DFT results

[r²SCAN] Y4Rh3Zn (P4/mmm): elastic modulus c11 = 148 GPa, elastic modulus c12 = 74.3 GPa, elastic modulus c13 = 78.2 GPa, elastic modulus c33 = 144 GPa, elastic modulus c44 = 36.5 GPa, elastic modulus c66 = 24.3 GPa
[r²SCAN] Cu2NiSi (I-4m2): elastic modulus c11 = 234 GPa, elastic modulus c12 = 153 GPa, elastic modulus c13 = 184 GPa, elastic modulus c33 = 218 GPa, elastic modulus c44 = 90.7 GPa, elastic modulus c66 = 89.3 GPa
[r²SCAN] delafossite CuGaO2 (R-3m): elastic modulus c11 = 261 GPa, elastic modulus c12 = 92.3 GPa, elastic modulus c13 = 107 GPa, elastic modulus c33 = 516 GPa, elastic modulus c44 = 31.8 GPa, elastic modulus c14 = 2.6 GPa
[r²SCAN] LiNdGe2 (Pnma): elastic modulus c11 = 73.9 GPa, elastic modulus c12 = 41.1 GPa, elastic modulus c13 = 33.7 GPa, elastic modulus c22 = 154 GPa, elastic modulus c23 = 38.1 GPa, elastic modulus c33 = 128 GPa
[r²SCAN] TaNiSi (Pnma): elastic modulus c11 = 391 GPa, elastic modulus c12 = 183 GPa, elastic modulus c13 = 132 GPa, elastic modulus c22 = 350 GPa, elastic modulus c23 = 194 GPa, elastic modulus c33 = 383 GPa
[r²SCAN] La5RuSi2 (Pbam): elastic modulus c11 = 68.1 GPa, elastic modulus c12 = 37.6 GPa, elastic modulus c13 = 36.0 GPa, elastic modulus c22 = 88.8 GPa, elastic modulus c23 = 44.0 GPa, elastic modulus c33 = 97.1 GPa
[r2SCAN+rVV10] BiSiTe3 (R-3): elastic modulus c15 = 6.0 GPa
[r²SCAN] Ni7Rh3 (C2/m): elastic modulus c46 = 1.0 GPa